First-principles data

ordered Cd0.5Zn0.5Te (space group P3m1), neutral Cd on the Zn site, 36-atom cell, from the pure elements by PBEsol (remark: doubtful) → formation enthalpy 0.0 eV
MoPt2Si3 (space group Pmc21), neutral interstitial B, 24-atom cell, from the pure elements by vdW-DF-cx (remark: doubtful: it includes the strain energy of another functional's geometry) → formation enthalpy 2.0 eV